H/Ge(111) at a coverage of one H on every top-layer Ge atom, etch step (*Ge)2Ge(OH)2 + H2O(g) + H2O(g) → (*Ge)Ge(OH)3 + *GeH + H2O(g) (H2O breaking the Ge-Ge back bond, with a second H2O as the proton's relay; once the site has reacted with 1 H2O), 1.25 nm² surface cell / transition-state theory on HSE06-D3(BJ)//r²SCAN+rVV10 (remark: r2SCAN+rVV10 missed its lab check on barriers) / log10 of the rate constant in s⁻¹ for passage from the adsorbed state through the TS at 25 °C -20.3 / log10 of the rate constant in s⁻¹ for passage from the adsorbed state through the TS at 250 °C -6.5 / log10 of the rate constant in s⁻¹ for passage from the adsorbed state through the TS at 600 °C 0.8